First-principles data

With G0W0@ωB97X-D3(BJ)//ωB97X-D3(BJ), we obtain for gaseous SeBr (name: selenium monobromide) (remark: not checked against measurements) a negative of the energy of occupied level 7 relative to vacuum, counted from the highest, degenerate levels grouped of 13.2 eV, a negative of the energy of occupied level 8 relative to vacuum, counted from the highest, degenerate levels grouped of 13.5 eV, a negative of the energy of occupied level 9 relative to vacuum, counted from the highest, degenerate levels grouped of 20.6 eV, a negative of the energy of occupied level 10 relative to vacuum, counted from the highest, degenerate levels grouped of 21.6 eV and a negative of the energy of occupied level 11 relative to vacuum, counted from the highest, degenerate levels grouped of 25.6 eV.
With G0W0@ωB97X-D3(BJ)//ωB97X-D3(BJ), we obtain for gaseous CF2ClBr (name: bromochlorodifluoromethane) a negative of the energy of occupied level 7 relative to vacuum, counted from the highest, degenerate levels grouped of 16.9 eV and a negative of the energy of occupied level 8 relative to vacuum, counted from the highest, degenerate levels grouped of 19.2 eV.
Calculations on gaseous GeCl4(NHMe2) (name: tetrachloro(dimethylamine)germanium) with G0W0@ωB97X-D3(BJ)//ωB97X-D3(BJ) yield a negative of the energy of occupied level 7 relative to vacuum, counted from the highest, degenerate levels grouped of 14.2 eV, a negative of the energy of occupied level 8 relative to vacuum, counted from the highest, degenerate levels grouped of 14.8 eV, a negative of the energy of occupied level 9 relative to vacuum, counted from the highest, degenerate levels grouped of 15.1 eV, a negative of the energy of occupied level 10 relative to vacuum, counted from the highest, degenerate levels grouped of 16.4 eV, a negative of the energy of occupied level 11 relative to vacuum, counted from the highest, degenerate levels grouped of 16.8 eV and a negative of the energy of occupied level 12 relative to vacuum, counted from the highest, degenerate levels grouped of 18.0 eV.
Calculations on gaseous Ir(MeCp)(C2H4)2 (name: bis(ethylene)(methylcyclopentadienyl)iridium) with G0W0@ωB97X-D3(BJ)//ωB97X-D3(BJ) (remark: not checked against measurements) yield a negative of the energy of occupied level 7 relative to vacuum, counted from the highest, degenerate levels grouped of 10.5 eV, a negative of the energy of occupied level 8 relative to vacuum, counted from the highest, degenerate levels grouped of 10.6 eV, a negative of the energy of occupied level 9 relative to vacuum, counted from the highest, degenerate levels grouped of 11.8 eV, a negative of the energy of occupied level 10 relative to vacuum, counted from the highest, degenerate levels grouped of 12.6 eV, a negative of the energy of occupied level 11 relative to vacuum, counted from the highest, degenerate levels grouped of 12.8 eV and a negative of the energy of occupied level 12 relative to vacuum, counted from the highest, degenerate levels grouped of 13.1 eV.
With G0W0@ωB97X-D3(BJ)//ωB97X-D3(BJ), we obtain for gaseous MoMeF (name: fluoro(methyl)molybdenum) (remark: not checked against measurements) a negative of the energy of occupied level 7 relative to vacuum, counted from the highest, degenerate levels grouped of 13.7 eV, a negative of the energy of occupied level 8 relative to vacuum, counted from the highest, degenerate levels grouped of 14.0 eV, a negative of the energy of occupied level 9 relative to vacuum, counted from the highest, degenerate levels grouped of 14.0 eV, a negative of the energy of occupied level 10 relative to vacuum, counted from the highest, degenerate levels grouped of 14.0 eV, a negative of the energy of occupied level 11 relative to vacuum, counted from the highest, degenerate levels grouped of 14.2 eV and a negative of the energy of occupied level 12 relative to vacuum, counted from the highest, degenerate levels grouped of 14.4 eV.
Calculations on gaseous WF5 (name: tungsten pentafluoride) with G0W0@ωB97X-D3(BJ)//ωB97X-D3(BJ) (remark: not checked against measurements) yield a negative of the energy of occupied level 7 relative to vacuum, counted from the highest, degenerate levels grouped of 17.6 eV, a negative of the energy of occupied level 8 relative to vacuum, counted from the highest, degenerate levels grouped of 18.1 eV, a negative of the energy of occupied level 9 relative to vacuum, counted from the highest, degenerate levels grouped of 18.1 eV, a negative of the energy of occupied level 10 relative to vacuum, counted from the highest, degenerate levels grouped of 18.6 eV, a negative of the energy of occupied level 11 relative to vacuum, counted from the highest, degenerate levels grouped of 19.0 eV and a negative of the energy of occupied level 12 relative to vacuum, counted from the highest, degenerate levels grouped of 36.1 eV.
With G0W0@ωB97X-D3(BJ)//ωB97X-D3(BJ), we obtain for gaseous MnI(CO)4 (name: tetracarbonyliodomanganese) (remark: not checked against measurements) a negative of the energy of occupied level 7 relative to vacuum, counted from the highest, degenerate levels grouped of 15.0 eV, a negative of the energy of occupied level 8 relative to vacuum, counted from the highest, degenerate levels grouped of 15.2 eV, a negative of the energy of occupied level 9 relative to vacuum, counted from the highest, degenerate levels grouped of 15.4 eV, a negative of the energy of occupied level 10 relative to vacuum, counted from the highest, degenerate levels grouped of 16.4 eV, a negative of the energy of occupied level 11 relative to vacuum, counted from the highest, degenerate levels grouped of 16.8 eV and a negative of the energy of occupied level 12 relative to vacuum, counted from the highest, degenerate levels grouped of 17.3 eV.
With G0W0@ωB97X-D3(BJ)//ωB97X-D3(BJ), we obtain for gaseous Hf(OMe)4(OH2) (name: aquatetramethoxohafnium) (remark: not checked against measurements) a negative of the energy of occupied level 7 relative to vacuum, counted from the highest, degenerate levels grouped of 15.1 eV, a negative of the energy of occupied level 8 relative to vacuum, counted from the highest, degenerate levels grouped of 15.2 eV, a negative of the energy of occupied level 9 relative to vacuum, counted from the highest, degenerate levels grouped of 15.4 eV, a negative of the energy of occupied level 10 relative to vacuum, counted from the highest, degenerate levels grouped of 15.4 eV, a negative of the energy of occupied level 11 relative to vacuum, counted from the highest, degenerate levels grouped of 15.8 eV and a negative of the energy of occupied level 12 relative to vacuum, counted from the highest, degenerate levels grouped of 19.4 eV.
With G0W0@ωB97X-D3(BJ)//ωB97X-D3(BJ), we obtain for gaseous PCl2(OSiMe3) (name: dichloro(trimethylsiloxy)phosphine) a negative of the energy of occupied level 7 relative to vacuum, counted from the highest, degenerate levels grouped of 13.0 eV, a negative of the energy of occupied level 8 relative to vacuum, counted from the highest, degenerate levels grouped of 13.9 eV, a negative of the energy of occupied level 9 relative to vacuum, counted from the highest, degenerate levels grouped of 14.3 eV, a negative of the energy of occupied level 10 relative to vacuum, counted from the highest, degenerate levels grouped of 14.7 eV, a negative of the energy of occupied level 11 relative to vacuum, counted from the highest, degenerate levels grouped of 15.2 eV and a negative of the energy of occupied level 12 relative to vacuum, counted from the highest, degenerate levels grouped of 15.3 eV.
Calculations on gaseous LuO (name: lutetium monoxide) with G0W0@ωB97X-D3(BJ)//ωB97X-D3(BJ) (remark: not checked against measurements) yield a negative of the energy of occupied level 7 relative to vacuum, counted from the highest, degenerate levels grouped of 35.9 eV.
Calculations on gaseous BCl2(PH3) (name: dichloro(phosphine)boron) with G0W0@ωB97X-D3(BJ)//ωB97X-D3(BJ) (remark: not checked against measurements) yield a negative of the energy of occupied level 7 relative to vacuum, counted from the highest, degenerate levels grouped of 14.2 eV, a negative of the energy of occupied level 8 relative to vacuum, counted from the highest, degenerate levels grouped of 14.9 eV, a negative of the energy of occupied level 9 relative to vacuum, counted from the highest, degenerate levels grouped of 15.3 eV, a negative of the energy of occupied level 10 relative to vacuum, counted from the highest, degenerate levels grouped of 15.8 eV, a negative of the energy of occupied level 11 relative to vacuum, counted from the highest, degenerate levels grouped of 16.5 eV and a negative of the energy of occupied level 12 relative to vacuum, counted from the highest, degenerate levels grouped of 16.9 eV.
With G0W0@ωB97X-D3(BJ)//ωB97X-D3(BJ), we obtain for gaseous Fe(OH)(Me-amd) (name: (N,N'-dimethylacetamidinato)(hydroxo)iron) (remark: not checked against measurements) a negative of the energy of occupied level 7 relative to vacuum, counted from the highest, degenerate levels grouped of 10.2 eV, a negative of the energy of occupied level 8 relative to vacuum, counted from the highest, degenerate levels grouped of 10.4 eV, a negative of the energy of occupied level 9 relative to vacuum, counted from the highest, degenerate levels grouped of 11.0 eV, a negative of the energy of occupied level 10 relative to vacuum, counted from the highest, degenerate levels grouped of 11.2 eV, a negative of the energy of occupied level 11 relative to vacuum, counted from the highest, degenerate levels grouped of 11.4 eV and a negative of the energy of occupied level 12 relative to vacuum, counted from the highest, degenerate levels grouped of 11.5 eV.
With G0W0@ωB97X-D3(BJ)//ωB97X-D3(BJ), we obtain for gaseous CH2NH2 (name: aminomethyl radical) (remark: not checked against measurements) a negative of the energy of occupied level 7 relative to vacuum, counted from the highest, degenerate levels grouped of 15.9 eV, a negative of the energy of occupied level 8 relative to vacuum, counted from the highest, degenerate levels grouped of 18.0 eV, a negative of the energy of occupied level 9 relative to vacuum, counted from the highest, degenerate levels grouped of 20.9 eV, a negative of the energy of occupied level 10 relative to vacuum, counted from the highest, degenerate levels grouped of 21.6 eV and a negative of the energy of occupied level 11 relative to vacuum, counted from the highest, degenerate levels grouped of 28.5 eV.
With G0W0@ωB97X-D3(BJ)//ωB97X-D3(BJ), we obtain for gaseous SbO2 (name: antimony dioxide) (remark: not checked against measurements) a negative of the energy of occupied level 7 relative to vacuum, counted from the highest, degenerate levels grouped of 13.7 eV, a negative of the energy of occupied level 8 relative to vacuum, counted from the highest, degenerate levels grouped of 14.9 eV, a negative of the energy of occupied level 9 relative to vacuum, counted from the highest, degenerate levels grouped of 17.4 eV, a negative of the energy of occupied level 10 relative to vacuum, counted from the highest, degenerate levels grouped of 28.0 eV, a negative of the energy of occupied level 11 relative to vacuum, counted from the highest, degenerate levels grouped of 28.8 eV and a negative of the energy of occupied level 12 relative to vacuum, counted from the highest, degenerate levels grouped of 30.7 eV.
Calculations on gaseous Ti(OEt)2 (name: diethoxotitanium) with G0W0@ωB97X-D3(BJ)//ωB97X-D3(BJ) (remark: not checked against measurements) yield a negative of the energy of occupied level 7 relative to vacuum, counted from the highest, degenerate levels grouped of 13.5 eV, a negative of the energy of occupied level 8 relative to vacuum, counted from the highest, degenerate levels grouped of 14.0 eV, a negative of the energy of occupied level 9 relative to vacuum, counted from the highest, degenerate levels grouped of 14.3 eV, a negative of the energy of occupied level 10 relative to vacuum, counted from the highest, degenerate levels grouped of 15.2 eV, a negative of the energy of occupied level 11 relative to vacuum, counted from the highest, degenerate levels grouped of 15.9 eV and a negative of the energy of occupied level 12 relative to vacuum, counted from the highest, degenerate levels grouped of 15.9 eV.